r2SCAN on HSE06 geometries gives Sc replacing Hf neighboring Zr replacing Hf in ferroelectric orthorhombic hafnium oxide (charge 0, spin 1/2, about C1 symmetry, nucleus: Hf with 7 O at 2.02 to 2.25 Å, 2.25 Å from the atom with the most spin) (remark: the electron may be partly the host's own) a net spin within the atom's Voronoi cell of -0.012 electrons.

DFT-HSE06 predicts that Ca replacing Zr neighboring Ti replacing Zr in m-zirconia (charge -1, spin 1/2, about C1 symmetry, nucleus: Ti with 6 O at 1.84 to 2.15 Å, part of the defect, 2.83 Å from the atom with the most spin) (remark: this charge is never the stable one) has a net spin within the atom's Voronoi cell of -0.023 electrons, a s-orbital spin population in the atom's PAW sphere of -0.001 electrons, a site-projected net spin of p character (PAW sphere) of -0.002 electrons and a d-orbital spin population in the atom's PAW sphere of -0.022 electrons.

DFT-HSE06 gives Mn on In's site in zinc-blende InP in F-43m (charge -1, spin 5/2, about Td symmetry, nucleus: P with 4 In at 2.55 to 2.57 Å, 4.89 Å from the atom with the most spin, mean of 12 alike) a net spin within the atom's Voronoi cell of 0.001 electrons.

r2SCAN on HSE06 geometries gives S replacing C neighboring vanadium replacing Si in 4H-silicon carbide in P6₃mc (4H polytype, charge +1, spin 1, on the quasi-cubic site of C and the quasi-cubic site of Si, about C3v symmetry, nucleus: Si with 4 C at 1.85 to 1.93 Å, 2.71 Å from the atom with the most spin, mean of 3 alike) a net spin within the atom's Voronoi cell of 0.018 electrons.

DFT-HSE06 predicts that Co replacing Hf in hafnon (hafnium silicate) (charge -1, spin 2, about C2v symmetry, nucleus: Co with 6 O at 2.03 to 2.12 Å, part of the defect and with the most spin) has a net spin within the atom's Voronoi cell of 3.272 electrons, a s-orbital spin population in the atom's PAW sphere of 0.003 electrons, a site-projected net spin of p character (PAW sphere) of 0.005 electrons and a d-orbital spin population in the atom's PAW sphere of 3.232 electrons.

DD-PBE0 on HSE06 geometries predicts that a Pt substitutional neighboring an interstitial Li atom in silicon (charge -1, spin 1, about Cs symmetry, nucleus: Pt with 4 Si at 2.32 to 2.35 Å and 1 Li at 2.45 Å, part of the defect and with the most spin) (remark: the ground state is unsure; sensitive to the k-mesh) has a net spin within the atom's Voronoi cell of 0.438 electrons.

r2SCAN on HSE06 geometries gives Au on Ga's site in zinc-blende GaP in F-43m (charge +1, spin 3/2, about Td symmetry, nucleus: Au with 4 P at 2.42 Å, part of the defect and with the most spin) (remark: the ground state is unsure) a net spin within the atom's Voronoi cell of 0.468 electrons.

DFT-HSE06 predicts that Si replacing La neighboring an O vacancy defect in hexagonal lanthanum oxide in P3̄m1 (charge +2, spin 1/2, on the O site with 6 La at a mean 2.73 Å, about Cs symmetry, nucleus: La with 7 O at 2.35 to 2.85 Å, 3.81 Å from the atom with the most spin, mean of 2 alike) has a net spin within the atom's Voronoi cell of 0.001 electrons.

DD-PBE0 on HSE06 geometries gives Ca replacing Al neighboring Zr replacing Al in α-alumina (charge -1, spin 1/2, about C3 symmetry, nucleus: Zr with 6 O at 2.07 to 2.14 Å, part of the defect and with the most spin) a net spin within the atom's Voronoi cell of 0.679 electrons.

PBEsol on HSE06 geometries predicts that F on O's site next to F on O's site in HfZrO4 in Pc (polar orthorhombic phase, Hf and Zr in alternate (001) planes, charge -1, spin 1/2, on the O site with 1 Hf and 2 Zr at a mean 2.11 Å and the O site with 1 Hf and 2 Zr at a mean 2.11 Å, about C1 symmetry, nucleus: Zr with 5 O at 2.17 to 2.80 Å and 2 F at 2.20 to 2.32 Å, with the most spin) (remark: this charge is never the stable one) has a net spin within the atom's Voronoi cell of 0.367 electrons.